Relaxed structures from a DFT study of Au on Si's site in SiC (F-43m); 3C polytype

They can include metastable forms, forms that only their symmetry keeps from distorting, and reference structures, such as a clean host or a free molecule. Many lattices were held, and may come from another functional. Learned potentials proposed many of the starting structures, and made any amorphous part.

A supercell with the defect (1 Au, 108 C and 107 Si atoms, charge -1), relaxed in HSE06:
216
Lattice="0 13.0701 0 -13.0701 0 0 0 0 13.0701" pbc="T T T"
Si -8.72 0 0
Si -4.349 0 0.001
Si -10.891 2.179 0.005
Si -6.535 2.177 0
Si -8.709 4.361 0.001
Si 0 4.35 -0.001
Si -10.893 6.535 0
Si -6.535 6.535 0
Si -2.177 6.535 0
Si -4.362 8.709 0.002
Si 0 8.72 0.001
Si -6.535 10.893 0
Si -2.18 10.89 0.013
Au -0.012 13.06 0.001
C -7.626 1.089 1.089
C -3.263 1.087 1.093
C -9.789 3.281 1.091
C -5.446 3.268 1.09
C -1.088 3.264 1.093
C -11.981 5.444 1.089
C -7.621 5.449 1.09
C -3.269 5.446 1.09
C -9.802 7.624 1.09
C -5.45 7.62 1.09
C -1.09 7.626 1.09
C -11.983 9.806 1.094
C -7.624 9.802 1.09
C -3.284 9.786 1.095
C -9.806 11.982 1.093
C -5.444 11.98 1.09
C -11.86 1.211 1.258
C -1.215 11.853 1.27
Si -10.88 -0.001 2.211
Si -6.535 0 2.177
Si -8.714 2.178 2.182
Si -4.353 2.176 2.176
Si -0.001 2.19 2.211
Si -10.892 4.356 2.183
Si -6.535 4.356 2.178
Si -2.177 4.354 2.177
Si -8.713 6.535 2.179
Si -4.357 6.534 2.179
Si 0 6.535 2.177
Si -10.894 8.716 2.176
Si -6.536 8.713 2.179
Si -2.179 8.712 2.185
Si -8.717 10.893 2.177
Si -4.358 10.891 2.185
Si -0.003 10.875 2.216
Si -2.193 13.066 2.215
C -9.776 1.089 3.296
C -5.448 1.091 3.268
C -1.096 1.094 3.29
C -11.981 3.294 3.296
C -7.622 3.27 3.269
C -3.269 3.268 3.27
C -9.8 5.448 3.269
C -5.447 5.446 3.268
C -1.092 5.448 3.268
C -11.979 7.622 3.269
C -7.624 7.623 3.268
C -3.272 7.62 3.27
C -9.801 9.801 3.27
C -5.45 9.798 3.27
C -1.09 9.77 3.301
C -11.976 11.974 3.29
C -7.622 11.978 3.268
C -3.299 11.98 3.301
Si -8.701 -0.001 4.368
Si -4.371 0 4.37
Si 0 -0.001 4.363
Si -10.888 2.182 4.36
Si -6.535 2.18 4.356
Si -2.182 2.18 4.365
Si -8.712 4.358 4.356
Si -4.358 4.357 4.356
Si 0 4.369 4.368
Si -10.889 6.535 4.356
Si -6.535 6.535 4.357
Si -2.181 6.534 4.357
Si -8.712 8.712 4.357
Si -4.359 8.711 4.357
Si 0 8.698 4.371
Si -10.889 10.888 4.366
Si -6.536 10.889 4.357
Si -2.184 10.886 4.362
C -11.979 1.091 5.449
C -9.798 3.272 5.448
C -5.447 3.27 5.445
C -7.623 5.447 5.446
C -3.271 5.447 5.446
C -9.8 7.623 5.445
C -5.447 7.623 5.446
C -7.623 9.799 5.446
C -1.092 11.978 5.449
C -7.616 1.091 5.451
C -3.275 1.092 5.452
C -1.092 3.274 5.451
C -11.979 5.454 5.451
C -1.092 7.614 5.453
C -11.978 9.795 5.452
C -3.274 9.797 5.45
C -9.796 11.978 5.451
C -5.455 11.978 5.453
Si -10.889 0 6.535
Si -6.535 0 6.535
Si -2.181 0 6.535
Si -8.71 2.181 6.533
Si -4.361 2.181 6.536
Si 0 2.181 6.535
Si -10.889 4.36 6.533
Si -6.535 4.358 6.535
Si -2.181 4.361 6.536
Si -8.712 6.535 6.535
Si -4.358 6.535 6.535
Si 0 6.535 6.535
Si -10.888 8.709 6.536
Si -6.535 8.712 6.535
Si -2.181 8.709 6.534
Si -8.709 10.889 6.536
Si -4.361 10.889 6.534
Si 0 10.889 6.535
C -9.795 1.092 7.618
C -5.454 1.091 7.618
C -1.092 1.092 7.621
C -11.978 3.275 7.618
C -7.623 3.27 7.624
C -3.273 3.273 7.621
C -9.8 5.447 7.624
C -5.447 5.447 7.624
C -1.091 5.455 7.617
C -11.979 7.616 7.618
C -7.623 7.623 7.624
C -3.271 7.623 7.625
C -9.797 9.797 7.621
C -5.447 9.799 7.625
C -1.092 9.796 7.619
C -11.978 11.978 7.621
C -7.615 11.979 7.618
C -3.274 11.978 7.619
Si -8.699 0.001 8.7
Si -4.369 0 8.701
Si 0.001 0.001 8.708
Si -10.888 2.182 8.703
Si -6.535 2.181 8.713
Si -2.182 2.184 8.709
Si -8.712 4.358 8.713
Si -4.359 4.359 8.713
Si 0.001 4.371 8.7
Si -10.889 6.535 8.713
Si -6.535 6.535 8.714
Si -2.18 6.536 8.714
Si -8.711 8.712 8.713
Si -4.357 8.713 8.715
Si 0 8.701 8.701
Si -10.887 10.888 8.709
Si -6.534 10.89 8.714
Si -2.18 10.89 8.706
C -11.974 1.096 9.779
C -7.621 1.092 9.801
C -3.295 1.09 9.773
C -9.801 3.269 9.8
C -5.449 3.271 9.801
C -1.089 3.298 9.77
C -11.978 5.449 9.801
C -7.624 5.446 9.802
C -3.271 5.449 9.801
C -9.799 7.621 9.801
C -5.446 7.624 9.802
C -1.091 7.623 9.802
C -11.98 9.775 9.773
C -7.621 9.799 9.801
C -3.268 9.802 9.801
C -9.773 11.981 9.771
C -5.447 11.979 9.802
C -1.094 11.976 9.782
Si -10.877 0 10.855
Si -6.535 0 10.893
Si -2.19 0.003 10.859
Si -8.716 2.178 10.892
Si -4.357 2.179 10.887
Si 0 2.195 10.854
Si -10.892 4.355 10.892
Si -6.535 4.357 10.891
Si -2.178 4.358 10.886
Si -8.713 6.535 10.891
Si -4.357 6.536 10.891
Si 0 6.535 10.893
Si -10.892 8.713 10.887
Si -6.534 8.714 10.892
Si -2.176 8.717 10.895
Si -13.068 10.88 10.859
Si -8.713 10.892 10.886
Si -4.352 10.894 10.895
C -1.208 1.217 11.806
C -11.854 11.861 11.807
C -9.805 1.088 11.976
C -5.444 1.089 11.981
C -11.982 3.266 11.975
C -7.623 3.268 11.98
C -3.282 3.283 11.977
C -9.801 5.447 11.98
C -5.449 5.45 11.98
C -1.089 5.444 11.98
C -11.981 7.626 11.981
C -7.62 7.621 11.98
C -3.268 7.624 11.981
C -9.788 9.788 11.977
C -5.446 9.802 11.981
C -1.087 9.807 11.979
C -7.626 11.981 11.981
C -3.262 11.983 11.979
Si -2.179 2.18 13.061
Si -4.361 4.361 13.068
Si -8.709 8.709 13.069
Si -10.891 10.891 13.062
